Simulation summary

At the PBEsol level, Zr at the Σ3 symmetric tilt boundary with (112) boundary plane and [1-10] tilt axis in fcc Al (one impurity atom per 0.78 nm²) (remark: the same calculation in r2SCAN missed its lab check; may depend on the cell's size) shows an E_seg,min (from a bulk Al substitutional site, negative if bound) of -0.48 eV.